{"compound": "4H-SiC", "space_group": "P63mc", "system": "interstitial Ru, net spin 1 μB at charge -1 and 0 μB at charge -2", "method": "DFT (r2SCAN)", "remark": "the carrier changes its orbital on the way; such barriers missed their lab check, and real ones can be far lower", "classical capture barrier from the configuration-coordinate curves (electron capture at charge -1) [eV]": 0.00, "Marcus capture barrier (electron capture at charge -1) [eV]": 0.00, "Marcus capture barrier (hole capture at charge -2) [eV]": 1.20}
{"compound": "beta-Ga2O3", "space_group": "C2/m", "system": "Zn on Ga's site next to interstitial H, on the Ga site with 4 O neighbours at a mean 1.84 Å, net spin 1 μB at charge +1 and 0 μB at charge 0", "method": "HISS", "remark": "such barriers missed their lab check, and real ones can be far lower", "classical capture barrier from the configuration-coordinate curves (electron capture at charge +1) [eV]": 1.07, "Marcus capture barrier (electron capture at charge +1) [eV]": 1.40}
{"compound": "sapphire (Al2O3)", "system": "Al self-interstitial (Al_i), net spin 0 μB at charge +1 and 1 μB at charge 0, in a metastable form at charge +1", "method": "HISS", "remark": "a lower electronic state was found; from an extrapolated curve; such barriers missed their lab check, and real ones can be far lower", "classical capture barrier from the configuration-coordinate curves (electron capture at charge +1) [eV]": 0.12, "Marcus capture barrier (electron capture at charge +1) [eV]": 0.09}
{"compound": "bixbyite In2O3", "space_group": "Ia-3", "system": "Ga–vacancy complex (Ga_In–V_In), on the In site with 6 O neighbours at a mean 2.19 Å and the In site with 6 O neighbours at a mean 2.19 Å, net spin 0 μB at charge -1 and 1 μB at charge -2, in a metastable form at charge -1", "method": "hybrid DFT (HSE06)", "remark": "a lower electronic state was found; one charge is never the lowest (negative U); one vibration describes it poorly; the host also self-traps holes; such barriers missed their lab check, and real ones can be far lower", "classical capture barrier from the configuration-coordinate curves (hole capture at charge -2) [eV]": 0.13}
{"compound": "wurtzite ZnO", "space_group": "P6_3mc", "system": "Cu–vacancy complex (Cu_Zn–V_O), net spin 0 μB at charge +1 and 1 μB at charge 0", "method": "hybrid DFT (HSE06)", "remark": "a lower electronic state was found; one charge is never the lowest (negative U); one vibration describes it poorly; such barriers missed their lab check, and real ones can be far lower", "classical capture barrier from the configuration-coordinate curves (hole capture at charge 0) [eV]": 0.01}
{"compound": "monoclinic HfO2", "space_group": "P21/c", "system": "Si on Hf's site next to Si on Hf's site, net spin 0 μB at charge -2 and 1 μB at charge -3, in a metastable form at charge -2", "method": "DFT (r2SCAN)", "remark": "a lower electronic state was found; one charge is never the lowest (negative U); the pair isn't bound at some charges; one vibration describes it poorly; one charge would lose its carrier to a band; from an extrapolated curve; such barriers missed their lab check, and real ones can be far lower", "classical capture barrier from the configuration-coordinate curves (electron capture at charge -2) [eV]": 0.72, "Marcus capture barrier (electron capture at charge -2) [eV]": 0.44}
{"compound": "Si-I", "system": "substitutional Ir dopant (Ir_Si), net spin 0 μB at charge +1 and 1 μB at charge 0", "method": "DD-r2SCAN", "remark": "from an extrapolated curve; such barriers missed their lab check, and real ones can be far lower", "classical capture barrier from the configuration-coordinate curves (electron capture at charge +1) [eV]": 0.34, "classical capture barrier from the configuration-coordinate curves (hole capture at charge 0) [eV]": 0.65}
{"compound": "HfZrO4", "space_group": "Pc", "system": "La on Zr's site next to a vacancy of O, on the O site with 1 Hf + 2 Zr neighbours at a mean 2.11 Å, net spin 1 μB at charge -2 and 0 μB at charge -3", "method": "DD-r2SCAN", "remark": "one charge is never the lowest (negative U); such barriers missed their lab check, and real ones can be far lower", "classical capture barrier from the configuration-coordinate curves (electron capture at charge -2) [eV]": 0.00, "Marcus capture barrier (electron capture at charge -2) [eV]": 0.00}